First-principles data

Q: What does transition-state theory on r2SCAN+rVV10 give for the reaction O-H* + Ti(C5Me5)(OMe)3 → O-Ti(OMe)3* + C5Me5H (first ligand exchange) on α-cristobalite SiO2(101) with 4.9 single silanols per nm² (1.63 nm² cell) (remark: this method missed its lab check on barriers)?
A: The log10 of the rate constant of crossing the barrier in s⁻¹ (from the adsorbed state, 100 °C) is -1.7, the log10 of the rate constant of crossing the barrier in s⁻¹ (from the adsorbed state, 200 °C) is 1.4, the log10 of the rate constant of crossing the barrier in s⁻¹ (from the adsorbed state, 300 °C) is 3.4 and the log10 of the rate constant of crossing the barrier in s⁻¹ (from the adsorbed state, 400 °C) is 4.8.

Task: estimate the transition-state theory on rev-vdW-DF2//r2SCAN+rVV10 result for the reaction SiHCl* → SiCl* + H* (decomposition of an adsorbed fragment; the group's H moves to a surface Ge atom that is two bonds from its site) bridging the two atoms of one dimer (Ge and Ge) on 2×1-reconstructed Si(001) surface with its top layer of Ge, otherwise clean (lateral cell size 2.36 nm²) (remark: r2SCAN+rVV10 missed its lab check on barriers).
Answer: log10 of the rate constant of crossing the barrier in s⁻¹ (400 °C) 6.3, log10 of the rate constant of crossing the barrier in s⁻¹ (600 °C) 7.9, log10 of the rate constant of crossing the barrier in s⁻¹ (800 °C) 8.9 and log10 of the rate constant of crossing the barrier in s⁻¹ (1000 °C) 9.5

Q: What does transition-state theory on r2SCAN+rVV10 give for the etch step (*Si)2(*SiI)SiI + Br(g) → (*Si)2SiIBr + *SiI• (Br• breaking the Si-Si dimer bond) on mono-I-terminated Si(100)-(2×1) (one I bonded to each dimer atom) (A = 1.18 nm² per surface cell) (remark: this method missed its lab check on barriers; includes the strain of a crowded layer; semilocal DFT tends to lower or remove radicals' barriers)?
A: The log10 of the rate constant of crossing the barrier in s⁻¹ (from the adsorbed state, 25 °C) is -6.4, the log10 of the rate constant of crossing the barrier in s⁻¹ (from the adsorbed state, 250 °C) is 1.4 and the log10 of the rate constant of crossing the barrier in s⁻¹ (from the adsorbed state, 600 °C) is 5.6.

Task: estimate the transition-state theory on rev-vdW-DF2//r2SCAN+rVV10 result for the reaction O-H* + Fe(iPr-amd)2 → O-Fe(iPr-amd)* + HiPr-amd (first ligand exchange; iPr-amd = N,N'-diisopropylacetamidinato) on hydroxylated m-HfO2(-111) (2.3 terminal OH nm⁻², 2.3 bridging OH nm⁻²) (lateral cell area of 1.31 nm²) (remark: r2SCAN+rVV10 missed its lab check on barriers; crowded by its periodic images).
Answer: log10 of the rate constant of crossing the barrier in s⁻¹ (from the adsorbed state, 100 °C) 7.6, log10 of the rate constant of crossing the barrier in s⁻¹ (from the adsorbed state, 200 °C) 8.8, log10 of the rate constant of crossing the barrier in s⁻¹ (from the adsorbed state, 300 °C) 9.5 and log10 of the rate constant of crossing the barrier in s⁻¹ (from the adsorbed state, 400 °C) 10.1

Task: estimate the transition-state theory on r2SCAN+rVV10 result for the reaction H* + H* → H2(g) (recombinative desorption) at facing atoms of two dimer rows (Ge-H and Ge-H) on H-covered Ge(001)-2×1 (2.56 nm² cell) (remark: this method missed its lab check on barriers).
Answer: log10 of the rate constant of crossing the barrier in s⁻¹ (300 °C) -4.2, log10 of the rate constant of crossing the barrier in s⁻¹ (400 °C) -1.6 and log10 of the rate constant of crossing the barrier in s⁻¹ (500 °C) 0.4

Task: estimate the transition-state theory on r2SCAN+rVV10 result for the reaction O-H* + CoCp(CO)2 → O-Co(CO)2* + CpH (first ligand exchange) on α-Al2O3(0001), hydroxylated, 15.3 bridging OH groups/nm² (lateral cell area of 1.37 nm²) (remark: this method missed its lab check on barriers).
Answer: log10 of the rate constant of crossing the barrier in s⁻¹ (from the adsorbed state, 100 °C) -21.3, log10 of the rate constant of crossing the barrier in s⁻¹ (from the adsorbed state, 200 °C) -14.1, log10 of the rate constant of crossing the barrier in s⁻¹ (from the adsorbed state, 300 °C) -9.4 and log10 of the rate constant of crossing the barrier in s⁻¹ (from the adsorbed state, 400 °C) -6.1

Q: What does transition-state theory on r2SCAN+rVV10 give for the reaction N-SiH2(SiH3)* + NH3 → N-SiH2(NH2)* + SiH4 (co-reactant's ligand exchange; following N-H* + Si3H8 → N-SiH2(SiH3)* + SiH4; the grafted Si is bonded to one NH of the surface) on β-Si3N4(0001) with NH2 at 6.0 × 10¹⁴ cm⁻² and NH at 6.0 × 10¹⁴ cm⁻² (lateral cell size 1.50 nm²) (remark: this method missed its lab check on barriers)?
A: The log10 of the rate constant of crossing the barrier in s⁻¹ (from the adsorbed state, 300 °C) is 1.5 and the log10 of the rate constant of crossing the barrier in s⁻¹ (from the adsorbed state, 400 °C) is 3.0.

Q: What does transition-state theory on rev-vdW-DF2//r2SCAN+rVV10 give for the reaction N-AlMe(OiPr)* + NH2 → N-Al(OiPr)(CH2)* + NH3 (hydrogen abstraction by a radical; following N-H* + AlMe2(OiPr) → N-AlMe(OiPr)* + CH4; the grafted Al is bonded to one N and one NH2 of the surface) on AlN(10-10), with one NH2 on each top Al and one H on each top N (0.93 nm² cell) (remark: not checked against measurements)?
A: The log10 of the rate constant of crossing the barrier in s⁻¹ (from the adsorbed state, 100 °C) is 11.1, the log10 of the rate constant of crossing the barrier in s⁻¹ (from the adsorbed state, 200 °C) is 11.6, the log10 of the rate constant of crossing the barrier in s⁻¹ (from the adsorbed state, 300 °C) is 11.9 and the log10 of the rate constant of crossing the barrier in s⁻¹ (from the adsorbed state, 400 °C) is 12.1.

Q: What does transition-state theory on rev-vdW-DF2//r2SCAN+rVV10 give for the reaction AlMe3 → AlMe2* + Me* (dissociative adsorption) on bare anatase TiO2(101) (lateral cell size 1.16 nm²) (remark: r2SCAN+rVV10 missed its lab check on barriers)?
A: The log10 of the rate constant of crossing the barrier in s⁻¹ (from the adsorbed state, 100 °C) is 8.9, the log10 of the rate constant of crossing the barrier in s⁻¹ (from the adsorbed state, 200 °C) is 9.9, the log10 of the rate constant of crossing the barrier in s⁻¹ (from the adsorbed state, 300 °C) is 10.5 and the log10 of the rate constant of crossing the barrier in s⁻¹ (from the adsorbed state, 400 °C) is 10.9.